First-principles data

In2AuBa8 (C2/m); r²SCAN; mean Bader charge on barium atoms 0.83 e; mean Bader charge on gold atoms -2.22 e; mean Bader charge on indium atoms -2.21 e
GaY6Se5 (C2/m); r²SCAN; mean Bader charge on yttrium atoms 1.71 e; mean Bader charge on gallium atoms -2.29 e; mean Bader charge on selenium atoms -1.59 e
SrHfS3 (C2/m); r2SCAN+rVV10; mean Bader charge on strontium atoms 1.53 e; mean Bader charge on hafnium atoms 2.26 e; mean Bader charge on sulfur atoms -1.26 e
CdI2Cl8 (C2/c); r2SCAN+rVV10; mean Bader charge on cadmium atoms 1.22 e; mean Bader charge on iodine atoms 1.15 e; mean Bader charge on chlorine atoms -0.44 e
C5H5Cl2CuNO (P21/c); r2SCAN+rVV10; mean Bader charge on nitrogen atoms -0.78 e; mean Bader charge on hydrogen atoms 0.14 e; mean Bader charge on copper atoms 1.07 e; mean Bader charge on carbon atoms 0.19 e; mean Bader charge on oxygen atoms -0.70 e; mean Bader charge on chlorine atoms -0.62 e
Sn2La6C (Fm-3m); r²SCAN; mean Bader charge on lanthanum atoms 0.98 e; mean Bader charge on tin atoms -1.95 e; mean Bader charge on carbon atoms -1.94 e
Sn3O4 (P21/c); r2SCAN+rVV10; mean Bader charge on tin atoms 1.76 e; mean Bader charge on oxygen atoms -1.32 e
InLa4Si3 (Pmm2); r²SCAN; mean Bader charge on lanthanum atoms 1.24 e; mean Bader charge on indium atoms -1.03 e; mean Bader charge on silicon atoms -1.31 e
Ga7Mg2 (P-31m); r²SCAN; mean Bader charge on magnesium atoms 1.52 e; mean Bader charge on gallium atoms -0.43 e
Ag3CeBr2Cl6 (C2/m); r2SCAN+rVV10; mean Bader charge on silver atoms 0.67 e; mean Bader charge on cerium atoms 2.19 e; mean Bader charge on bromine atoms -0.39 e; mean Bader charge on chlorine atoms -0.57 e
La2Rh4PdSn3 (P-4m2); r²SCAN; mean Bader charge on lanthanum atoms 1.52 e; mean Bader charge on rhodium atoms -0.81 e; mean Bader charge on palladium atoms -0.55 e; mean Bader charge on tin atoms 0.25 e
Pt2Ba3O9 (R-3c); r²SCAN; mean Bader charge on barium atoms 1.64 e; mean Bader charge on platinum atoms 1.82 e; mean Bader charge on oxygen atoms -0.95 e
BaPb2B2O6 (P-3); r2SCAN+rVV10; mean Bader charge on barium atoms 1.68 e; mean Bader charge on lead atoms 1.29 e; mean Bader charge on boron atoms 2.40 e; mean Bader charge on oxygen atoms -1.51 e
SnEuBr4 (R-3m); r2SCAN+rVV10; mean Bader charge on europium atoms 1.53 e; mean Bader charge on tin atoms 1.19 e; mean Bader charge on bromine atoms -0.68 e
HgCs4Cl6 (P4/mnc); r2SCAN+rVV10; mean Bader charge on cesium atoms 0.85 e; mean Bader charge on mercury atoms 0.87 e; mean Bader charge on chlorine atoms -0.72 e
BiZrHfP (P63mc); r²SCAN; mean Bader charge on hafnium atoms 1.60 e; mean Bader charge on zirconium atoms 1.54 e; mean Bader charge on bismuth atoms -1.17 e; mean Bader charge on phosphorus atoms -1.97 e
CH6GeI3N3 (P21/c); r2SCAN+rVV10; mean Bader charge on germanium atoms 0.74 e; mean Bader charge on carbon atoms 1.87 e; mean Bader charge on nitrogen atoms -1.30 e; mean Bader charge on hydrogen atoms 0.47 e; mean Bader charge on iodine atoms -0.50 e
Cu2Bi5Cs3S10 (Pnnm); r2SCAN+rVV10; mean Bader charge on cesium atoms 0.81 e; mean Bader charge on bismuth atoms 1.35 e; mean Bader charge on copper atoms 0.46 e; mean Bader charge on sulfur atoms -1.01 e
Y3Rh4Ge13 (Pm-3n); r²SCAN; mean Bader charge on yttrium atoms 1.72 e; mean Bader charge on rhodium atoms -0.88 e; mean Bader charge on germanium atoms -0.13 e
Ti2Mn2BaO7 (Imm2); r2SCAN+U; mean Bader charge on barium atoms 1.62 e; mean Bader charge on manganese atoms 1.50 e; mean Bader charge on titanium atoms 2.30 e; mean Bader charge on oxygen atoms -1.32 e
NbPd4Ge (C2/c); r²SCAN; mean Bader charge on niobium atoms 1.38 e; mean Bader charge on palladium atoms -0.38 e; mean Bader charge on germanium atoms 0.16 e
Sn2Ni2Zr (P4/nmm); r²SCAN; mean Bader charge on zirconium atoms 1.57 e; mean Bader charge on nickel atoms -0.69 e; mean Bader charge on tin atoms -0.09 e
Rb3FeF6 (Fm-3m); r2SCAN+U; mean Bader charge on rubidium atoms 0.91 e; mean Bader charge on iron atoms 2.13 e; mean Bader charge on fluorine atoms -0.81 e
C4H14Cl4HgN2 (P21/c); r2SCAN+rVV10; mean Bader charge on nitrogen atoms -1.13 e; mean Bader charge on hydrogen atoms 0.23 e; mean Bader charge on mercury atoms 0.92 e; mean Bader charge on carbon atoms 0.15 e; mean Bader charge on chlorine atoms -0.63 e
CeAg2K3Cl9 (P-3m1); r2SCAN+rVV10; mean Bader charge on potassium atoms 0.90 e; mean Bader charge on silver atoms 0.67 e; mean Bader charge on cerium atoms 2.15 e; mean Bader charge on chlorine atoms -0.69 e
SnRbSbSe3 (P21/m); r2SCAN+rVV10; mean Bader charge on rubidium atoms 0.81 e; mean Bader charge on tin atoms 0.71 e; mean Bader charge on antimony atoms 1.07 e; mean Bader charge on selenium atoms -0.86 e
NiNaRb2Br6 (R-3m); r2SCAN+U+rVV10; mean Bader charge on rubidium atoms 0.87 e; mean Bader charge on sodium atoms 0.86 e; mean Bader charge on nickel atoms 1.03 e; mean Bader charge on bromine atoms -0.60 e
RhMnTi4 (P4/mmm); r²SCAN; mean Bader charge on titanium atoms 0.74 e; mean Bader charge on manganese atoms -1.30 e; mean Bader charge on rhodium atoms -1.66 e
Nb5Zr (Cmmm); r²SCAN; mean Bader charge on zirconium atoms 0.82 e; mean Bader charge on niobium atoms -0.16 e
AgGe2TeSe2 (Cmc21); r2SCAN+rVV10; mean Bader charge on silver atoms 0.24 e; mean Bader charge on germanium atoms 0.62 e; mean Bader charge on tellurium atoms -0.30 e; mean Bader charge on selenium atoms -0.59 e
Al6Zr10O (P-31m); r²SCAN; mean Bader charge on zirconium atoms 0.95 e; mean Bader charge on aluminum atoms -1.34 e; mean Bader charge on oxygen atoms -1.48 e
InCuZr4N2 (P-6m2); r²SCAN; mean Bader charge on zirconium atoms 1.55 e; mean Bader charge on copper atoms -1.32 e; mean Bader charge on indium atoms -0.96 e; mean Bader charge on nitrogen atoms -1.97 e